compound  symmetry  case  method  remark  E(α = 1 μm⁻¹) [eV]
BaCu2S2  C2/m  gap: HSE06, wavelength: 589, thickness: 500  r²SCAN with independent particles and HSE06's gap, where absorption reaches 1 per μm  by direct transitions alone, 0.34 eV above the indirect gap  2.02